formula	space group	theory	electrons per atom (filled shells, Fe 3d)	band centre from the Fermi level (filled shells, Fe 3d) [eV]	electrons per atom (filled shells, Ir 5d)	band centre from the Fermi level (filled shells, Ir 5d) [eV]	electrons per atom (filled shells, Pt 5d)	band centre from the Fermi level (filled shells, Pt 5d) [eV]
Fe$_2$IrPt$_9$	P4/mmm	r²SCAN	6.4	-4.15	7.9	-3.09	9.0	-3.74